Calculated properties

Formula & Space group & Case & Functional & Remark & Result & lab value \\
\hline
MgCd2Se2S & Cmc21 & - & r2SCAN+rVV10 & - & total magnetic moment per atom 0.00 μ_B/atom & - \\
LaBi11W4Te4O42 & #1 & - & r2SCAN+U & the crystal is unstable & ΔE for O2 release 1.09 eV per molecule & - \\
Ag24OS7Br8 & #2 & (100) facet & r²SCAN & perhaps lowered by a distortion & γ_surf 0.13 J/m² & - \\
GeB3O6 & #14 & - & r²SCAN & - & D_calc 2.47 g/cm³; energy of cohesion 6.22 eV/atom & - \\
TlBa2NbO6 & Fm-3m & - & r²SCAN & - & volume per atom 15.0 Å³/atom & - \\
calcium titanium trioxide (CaTiO3) & #161 & - & r²SCAN & - & D_calc 3.98 g/cm³; formation energy ΔEcp relative to the most competing phases 10 meV per atom; energy of cohesion 6.50 eV/atom & CaTiO3 (perovskite, optically isometric): density = 4.05 g/cm³ (stabilised by a few per cent calcium aluminate in solid solution) \\
orthorhombic calcium silicon nitride & - & - & r2SCAN+rVV10 & - & bulk modulus B 149 GPa & - \\
AcAl2 & #141 & (110) facet & r²SCAN & - & γ_surf 1.02 J/m² & - \\
Sr2Th3Si3C & #193 & (0001) facet & r²SCAN & - & γ_surf 0.91 J/m² & - \\
Pt2SnGe2 & #194 & - & r²SCAN & - & calculated electronic band gap 0.00 eV & - \\
Mg6Cr5VO24 & #11 & - & r2SCAN+U & - & calculated electronic band gap 0.25 eV & - \\
FeTiMo15S31 & #1 & - & r²SCAN & - & volume per atom 18.5 Å³/atom & - \\